Calculated properties

Crystal & Case & Functional & Remark & Result \\
\hline
dissociation of adsorbed CH₃NCH into adsorbed CH₂NCH and adsorbed H on the Ru/Si-terminated (110) surface of CsCl-type RuSi & - & harmonic transition-state theory on rev-vdW-DF2 & this method missed its lab check on barriers & log10 of the forward rate constant in s⁻¹ at 200 °C -0.2; log10 of the forward rate constant in s⁻¹ at 300 °C 1.9; log10 of the forward rate constant in s⁻¹ at 400 °C 3.4; log10 k_b (s⁻¹ per site, unit coverages) at 300 °C 7.3 \\
interstitial H in amorphous In-Ga oxide (In:Ga = 3:1) & 180-atom sample no. 7 & HSE06 (relaxed in HSE06) + transition-state theory with r2SCAN prefactors & a learned potential made the glass; the activation energy is too high, to judge by measurements & lg(D / cm² s⁻¹) at 100 °C for q = +1 -17.0; lg(D / cm² s⁻¹) at 200 °C for q = +1 -13.6; lg(D / cm² s⁻¹) at 300 °C for q = +1 -11.4; lg(D / cm² s⁻¹) at 400 °C for q = +1 -9.8 \\
cyclo[C(CH2CH3)CH2CH2CHCHCH] adsorbed on Mo(110) & - & detailed balance with unit sticking on RPBE//rev-vdW-DF2 & the same calculation in rev-vdW-DF2 missed its lab check on binding energies & log10 of the desorption rate constant in s⁻¹ at 200 °C 11.3; log10 of the desorption rate constant in s⁻¹ at 300 °C 12.6; log10 of the desorption rate constant in s⁻¹ at 400 °C 13.5 \\
a vacancy of O at the 180° domain wall on (010) in polar orthorhombic (Pca21) HfO2 & with the tetragonal pattern kept and the polar layers in register, charge 0, defect at (0.25, 0.25, 0.25) of the non-polar parent's cell, 4-fold O site, one defect per 53 Å² of wall & r2SCAN+rVV10 & not checked against measurements & defect binding energy at the domain wall, where positive values favor binding -0.002 eV; energy difference between the two domains (absolute value) 0.001 eV \\